- Pt3ZnSO5 [Pm]: DFT (PBE) enthalpy of formation -0.61 eV per atom
- willemite-II silicon nitride, neutral missing nitrogen atom, periodic cell with 28 atoms: DFT (PBEsol) theoretical maximum bandgap in the neighbourhood of the Fermi energy 1.850 eV, theoretical E_gap (HOMO-LUMO) 0.000 eV [lab value: undoped Si3N4 (amorphous): band gap = 5.0 eV (298 K)]